{"compound": "the gas-phase dissociation CrCp2 → CrCp + Cp", "method": "B2GP-PLYP-D3(BJ)//ωB97X-D3(BJ)", "remark": "not checked against measurements", "dissociation energy at 0 K [eV]": 3.95}
{"compound": "gas-phase dissociation RhCp(C2Me2)(CO) → RhCp(CO) + MeC≡CMe", "system": "C2Me2: 2-butyne", "method": "PBE0-D3(BJ)//ωB97X-D3(BJ)", "remark": "not checked against measurements; a ground state's spin is unsure", "dissociation energy at 0 K [eV]": 1.94}
{"compound": "gas-phase dissociation GaMe2(tBu) → GaMe(tBu) + CH3", "method": "r2SCAN-D4//ωB97X-D3(BJ)", "remark": "not checked against measurements", "dissociation energy at 0 K [eV]": 2.92}
{"compound": "reaction ReOF₂(g) → ReF₂(g) + O(g)", "method": "CCSD(T)//ωB97X-D3(BJ)", "remark": "not checked against measurements; some of this molecule's thresholds have a large triples correction", "dissociation energy at 0 K [eV]": 6.71}
{"compound": "gas-phase dissociation RuCpEt(CO)2 → RuCp(CO)2 + C2H5", "method": "B2GP-PLYP-D3(BJ)//ωB97X-D3(BJ)", "remark": "not checked against measurements", "dissociation energy at 0 K [eV]": 2.35}
{"compound": "gas-phase dissociation IrCp(CO)(SMe2) → IrCp(SMe2) + CO", "method": "ωB97M-V//ωB97X-D3(BJ)", "remark": "not checked against measurements; a ground state's spin is unsure", "dissociation energy at 0 K [eV]": 2.86}
{"compound": "the gas-phase dissociation MoSF4 → MoF4 + S", "method": "r2SCAN-D4//ωB97X-D3(BJ)", "remark": "not checked against measurements", "dissociation energy at 0 K [eV]": 4.25}
{"compound": "gas-phase dissociation MoCpMe(CO) → MoMe(CO) + Cp", "method": "B2GP-PLYP-D3(BJ)//ωB97X-D3(BJ)", "remark": "not checked against measurements; a ground state's spin is unsure", "dissociation energy at 0 K [eV]": 4.22}